Computed values

[r²SCAN] triclinic LuMoO4 in P-1: shear modulus μ = 46 GPa, E-modulus = 121 GPa
[r²SCAN+rVV10] Sr2Ag2Sn3 in Cmcm: shear modulus μ = 31 GPa, E-modulus = 78 GPa
[HSEsol] monoclinic K16TlBi7Cl40 in Cm: volume = 26.9 Å3/atom
[the study of a defect in HSE06 (with r²SCAN's lattice and size correction)] cubic MgZn7Se8 in F-43m, Cr_Zn defect: donor level below the CBM (HSE06) = 2.00 eV, HSE06 defect acceptor level above the VBM = 2.19 eV, HSE06 trap depth of the deepest defect level, relative to the nearest band edge = 0.49 eV
[r²SCAN, against HSE06's band edges] Zr3TiO8 in I-42m, Al on Zr's site: EC − ED = 4.03 eV, acceptor level above the VBM = 1.10 eV, deepest defect level measured from the nearest band edge = 1.10 eV, defect emission peak energy = 3.07 eV, classical capture barrier = 1.93 eV
[r²SCAN+rVV10] hexagonal NdDyTe2 in P63mc (remark: 4f moments left out): net magnetic moment μ = 0.00 μB/atom
[r²SCAN] monoclinic Gd2Si2O7 in P21/c, neutral V_Si defect: change in total supercell magnetisation on introducing a vacancy = 0.00 μ_B
[r²SCAN+rVV10] HgSbAs in P3m1: volume = 25.7 Å3/atom